Q: What does MACE-MPA-0+D3(BJ) (machine-learned potential) give for a 2D sheet of InGa5Te4S2 (Cm) (1-layer slab)?
A: The cleavage energy is 0.3 J/m².